crystal	space group	method	result	experimental value
LaMg5Pd2	Immm	DFT (r2SCAN)	density ρ 4.45 g cm⁻³; E_compound − E_competing phases 23 meV/atom; cohesive energy (E_coh) 3.04 eV atom⁻¹; Fermi-level density of states 0.57 per eV per atom	-
Ca₃MgO₄	No. 65	DFT (r2SCAN)	density ρ 3.41 g cm⁻³; E_compound − E_competing phases 85 meV/atom; cohesive energy (E_coh) 5.49 eV atom⁻¹	-
MgZn₃O₄	No. 215	DFT (r2SCAN)	density ρ 5.00 g cm⁻³; E_compound − E_competing phases 37 meV/atom; cohesive energy (E_coh) 4.10 eV atom⁻¹	-
1T-titanium ditelluride	No. 164	optB86b-vdW	density ρ 6.33 g cm⁻³; E_compound − E_competing phases -28 meV/atom; Fermi-level density of states 0.52 per eV per atom	density 6.24 g/cm³
cesium hexachlorotungstate(V) (CsWCl₆)	No. 15	DFT (r2SCAN)	density ρ 3.71 g cm⁻³; E_compound − E_competing phases -14 meV/atom; cohesive energy (E_coh) 3.49 eV atom⁻¹	density 3.82 g/cm³ (single crystal)
Th₂CH₂	No. 164	DFT (r2SCAN)	density ρ 9.98 g cm⁻³; E_compound − E_competing phases -113 meV/atom; cohesive energy (E_coh) 5.47 eV atom⁻¹; Fermi-level density of states 0.22 per eV per atom	-
AgIn3P2Te2	P-4m2	DFT (r2SCAN)	density ρ 5.39 g cm⁻³; E_compound − E_competing phases 26 meV/atom; cohesive energy (E_coh) 3.02 eV atom⁻¹	-
Cd₂TeBr₃	No. 14	r2SCAN+D4	density ρ 5.16 g cm⁻³; E_compound − E_competing phases 53 meV/atom	-
Sr₃Ga₂O₆	No. 161	DFT (r2SCAN)	density ρ 4.69 g cm⁻³; E_compound − E_competing phases 19 meV/atom; cohesive energy (E_coh) 5.20 eV atom⁻¹	-
RbBaAg2Te4	I4mm	DFT (r2SCAN)	density ρ 6.02 g cm⁻³; E_compound − E_competing phases 0 meV/atom; cohesive energy (E_coh) 3.07 eV atom⁻¹; Fermi-level density of states 0.25 per eV per atom	-
scheelite calcium tungstate	-	DFT (r2SCAN)	density ρ 6.13 g cm⁻³; cohesive energy (E_coh) 6.44 eV atom⁻¹	density 6.06 g/cm³ (scheelite, 298 K)
breithauptite (nickel antimonide)	No. 194	revTPSS	density ρ 8.78 g cm⁻³; Fermi-level density of states 0.53 per eV per atom	density 8.23 g/cm³ (breithauptite, specific gravity)
Cu₂CdSnSe₃S	No. 8	r2SCAN+rVV10	density ρ 5.58 g cm⁻³; E_compound − E_competing phases 14 meV/atom; cohesive energy (E_coh) 3.49 eV atom⁻¹	-
Mo₂TeSe₃	No. 11	r2SCAN+rVV10	density ρ 6.99 g cm⁻³; E_compound − E_competing phases 14 meV/atom; cohesive energy (E_coh) 4.40 eV atom⁻¹	-
Nd₃CuSnSe₇	No. 173	hybrid DFT (HSE06)	density ρ 6.30 g cm⁻³; E_compound − E_competing phases -20 meV/atom	density 6.4953 g/cm³ (hexagonal, calculated from lattice parameters)
orthorhombic GeS	Pnma	r2SCAN+D4	density ρ 4.09 g cm⁻³; E_compound − E_competing phases 16 meV/atom	density 4.24 g/cm³ (orthorhombic)
Rb₃NaW₂O₈	No. 164	DFT (r2SCAN)	density ρ 4.98 g cm⁻³; E_compound − E_competing phases 1 meV/atom; cohesive energy (E_coh) 5.36 eV atom⁻¹	-
Sc₈C₃OS₄	No. 166	r2SCAN+rVV10	density ρ 3.78 g cm⁻³; E_compound − E_competing phases 18 meV/atom; cohesive energy (E_coh) 6.39 eV atom⁻¹; Fermi-level density of states 0.23 per eV per atom	-
Ca₇ZnZr₁₂O₃₂	No. 8	DFT (r2SCAN)	density ρ 4.36 g cm⁻³; E_compound − E_competing phases 86 meV/atom; cohesive energy (E_coh) 6.85 eV atom⁻¹	-
Zr₂CoNi	No. 225	DFT (r2SCAN)	density ρ 7.58 g cm⁻³; E_compound − E_competing phases 85 meV/atom; cohesive energy (E_coh) 5.49 eV atom⁻¹; Fermi-level density of states 0.79 per eV per atom	-
Mn14FeCo	P4/mmm	DFT (r2SCAN)	density ρ 6.67 g cm⁻³; E_compound − E_competing phases 59 meV/atom; cohesive energy (E_coh) 3.40 eV atom⁻¹; Fermi-level density of states 0.62 per eV per atom	-
CuHg₁₂Cd₁₁O₂₄	No. 12	DFT (r2SCAN)	density ρ 9.14 g cm⁻³; E_compound − E_competing phases 12 meV/atom; cohesive energy (E_coh) 2.68 eV atom⁻¹	-
Nd4NiGa18	I4/mmm	DFT (r2SCAN)	density ρ 7.13 g cm⁻³; E_compound − E_competing phases 33 meV/atom; Fermi-level density of states 0.27 per eV per atom	-
BaSn₂	No. 164	r2SCAN+rVV10	density ρ 5.89 g cm⁻³; E_compound − E_competing phases -40 meV/atom; cohesive energy (E_coh) 3.78 eV atom⁻¹; Fermi-level density of states 0.05 per eV per atom	-
Bi₂GeSe₄	No. 166	r2SCAN+rVV10	density ρ 7.08 g cm⁻³; cohesive energy (E_coh) 3.21 eV atom⁻¹	-
double perovskite Ba₂CoWO₆	-	r2SCAN+U	density ρ 7.59 g cm⁻³; E_compound − E_competing phases -44 meV/atom	-
Li₄Co₃Mn(PO₄)₄	No. 6	r2SCAN+U	density ρ 3.68 g cm⁻³; E_compound − E_competing phases 2 meV/atom	-
Ca₃GaO	No. 221	r2SCAN+rVV10	density ρ 3.18 g cm⁻³; E_compound − E_competing phases 11 meV/atom; cohesive energy (E_coh) 4.05 eV atom⁻¹; Fermi-level density of states 0.31 per eV per atom	-
Sr₂Ta₅O₉	No. 123	DFT (r2SCAN)	density ρ 9.86 g cm⁻³; E_compound − E_competing phases 48 meV/atom; cohesive energy (E_coh) 7.12 eV atom⁻¹; Fermi-level density of states 0.13 per eV per atom	-
CsTm₂Cu₃Se₅	No. 63	r2SCAN+rVV10	density ρ 6.98 g cm⁻³; E_compound − E_competing phases 2 meV/atom	-
scheelite-type barium molybdate	No. 88	r2SCAN+U	density ρ 4.91 g cm⁻³; E_compound − E_competing phases -113 meV/atom	density 4.975 g/cm³ (298 K)
Hf₄TaRu₅	No. 123	DFT (r2SCAN)	density ρ 14.01 g cm⁻³; E_compound − E_competing phases 17 meV/atom; cohesive energy (E_coh) 7.25 eV atom⁻¹; Fermi-level density of states 0.38 per eV per atom	-